DFT results

At the DD-PBE0 on HSE06 geometries level, a W substitutional on Hf (W_Hf) in ordered Hf₀.₅Zr₀.₅O₂ (Pc) (polar orthorhombic phase, Hf and Zr in alternate (001) planes, charge +1, spin 1/2, about C1 symmetry, nucleus: Zr with 7 O at 2.03 to 2.28 Å, 3.49 Å from the atom with the most spin) (remark: not checked against measurements) shows a quadrupole interaction constant eQV_zz/h for zirconium-91 of 23.5 MHz. According to r2SCAN on HSE06 geometries, the Ta-N pair (Ta_Zr–N_O) in monoclinic ZrO₂ (P2₁/c) (charge -1, spin 1/2, on the O site with 4 Zr at a mean 2.21 Å, about C1 symmetry, nucleus: Zr with 6 O at 2.08 to 2.29 Å and 1 N at 2.12 Å, 3.93 Å from the atom with the most spin) (remark: not checked against measurements; the sign means little, as η is near 1) has a quadrupole interaction constant eQV_zz/h for zirconium-91 of 29.1 MHz. At the PBEsol on HSE06 geometries level, the vacancy-Al pair (Va_O–Al_Si) in zircon-type ZrSiO₄ (charge +2, spin 1/2, about C1 symmetry, nucleus: Zr with 8 O at 2.11 to 2.31 Å, 2.18 Å from the atom with the most spin) shows a quadrupole interaction constant eQV_zz/h for zirconium-91 of -22.7 MHz and an integrated spin magnetization in the atom's Voronoi volume of -0.011 electrons.